{"compound": "Sc2MoN4", "space_group": "Pnma", "method": "r2SCAN", "formation energy per atom [eV per atom]": -1.39}
{"compound": "Ge3TaSb23Se43", "space_group": "R3", "method": "r²SCAN+rVV10", "ρ [g/cm3]": 3.84, "energy above the convex hull of competing phases [meV/atom]": 93, "cohesive energy per atom [eV per atom]": 3.10}
{"compound": "LiCaGe3", "space_group": "P-3m1", "method": "PBEsol", "K0 [GPa]": 50}
{"compound": "LiBe3BO5", "space_group": "P21", "method": "r2SCAN", "ρ [g/cm3]": 2.98, "energy above the convex hull of competing phases [meV/atom]": 20, "cohesive energy per atom [eV per atom]": 6.13}
{"compound": "Co4Si3", "space_group": "R-3", "method": "r2SCAN", "net magnetic moment μ [μ_B/atom]": 0.57}
{"compound": "Os3ReO8", "space_group": "Immm", "method": "r2SCAN", "atomic volume [Å^3/atom]": 10.8}
{"compound": "BiGaO3", "space_group": "Pcca", "system": "(012) surface", "method": "r2SCAN", "surface energy per unit area [J m⁻²]": 0.65}
{"compound": "Zr5Ge4", "space_group": "P4_12_12", "method": "r2SCAN", "K0 [GPa]": 132}